{"formula": "third transition state of the In-Sb cleavage reaction in the aqueous etching of InSb by HBr (modeled with the InCl2(H2O)-SbH2 cluster)", "case": "3 further explicit waters, etchant at 1 mol/L, its parts already together, a path on which the metal first binds the new group; at this point: In-Sb breaks", "xc": "B3LYP-D4/C-PCM", "In–Sb distance to the leaving group [Å]": 3.675, "abs(ν_imag) [cm^-1]": 48}
{"formula": "second transition state for In–Sb bond cleavage in In(OH)2(H2O)-SbH2 (InSb cluster model) by HCl in aqueous solution", "case": "3 further explicit waters, etchant at 1 mol/L, its parts already together, a path on which the metal first binds the new group; at this point: 3 H transfers", "xc": "B3LYP-D4/C-PCM", "In–Sb distance to the leaving group [Å]": 2.776, "abs(ν_imag) [cm^-1]": 721}